DFT results

At the r2SCAN on r2SCAN+rVV10 geometries level, a surface Zn atom (bonded to 3 O, and to N of the adsorbate; level with the adsorbate-free surface's top heavy atom; one of 2 alike) beside the adsorbed product of the step ZrCp(NMe2)3 → Zr(C5H5)(NMe2)2* + NMe2* on bare w-ZnO(10$\bar{1}$0) (coverage 0.75 per nm²) (remark: the product may have lower forms) shows a ground-state q$_{Bader}$(Zn) of 1.22 e and a Bader charge on Zn in the core-hole state, including the charge of the hole of 1.78 e.